DFT results

optB88-vdW gives substitutional Mo on the Hf site in rhombohedral Hf<sub>2</sub>PSe<sub>2</sub> [R-3m, No. 166] (1 in 14) (remark: doubtful: it includes the strain energy of another functional's geometry) a substitutional energy of 2.4 eV.
optB88-vdW gives substitutional Cl on the I site in orthorhombic ZrIBr<sub>2</sub> [Amm2, No. 38] (1 in 8) (remark: doubtful: it includes the strain energy of another functional's geometry) a substitutional energy of -0.8 eV.